According to r²SCAN+rVV10 on rescaled r²SCAN geometries, the V_Pt–F complex in Al2Pt (space group Fm-3m, no. 225) (remark: not checked against measurements; the lowest interstitial has a host atom off its site, which may take a high barrier to reach; in the undisturbed crystal it would dissolve less, bind to vacancies more strongly and perhaps move faster) has a log₁₀(N_vac/N_host) for a trapped F fraction of 0.5 at T = 100 °C of -24.1, a log₁₀(N_vac/N_host) for a trapped F fraction of 0.5 at T = 400 °C of -13.5 and a log₁₀(N_vac/N_host) for a trapped F fraction of 0.5 at T = 800 °C of -8.5.
At the RPBE on rescaled r²SCAN geometries level, the V_C–F complex in MoC (space group P-6m2, no. 187) (remark: not checked against measurements) shows a log₁₀(N_vac/N_host) for a trapped F fraction of 0.5 at T = 100 °C of -60.1, a log₁₀(N_vac/N_host) for a trapped F fraction of 0.5 at T = 400 °C of -33.2 and a log₁₀(N_vac/N_host) for a trapped F fraction of 0.5 at T = 800 °C of -20.8.
At the r²SCAN+rVV10 on rescaled r²SCAN geometries level, fluorine trapped by the vanadium vacancy in V2N (space group P-31m, no. 162) (remark: not checked against measurements) shows a log₁₀(N_vac/N_host) for a trapped F fraction of 0.5 at T = 100 °C of -27.0, a log₁₀(N_vac/N_host) for a trapped F fraction of 0.5 at T = 400 °C of -15.3 and a log₁₀(N_vac/N_host) for a trapped F fraction of 0.5 at T = 800 °C of -9.9.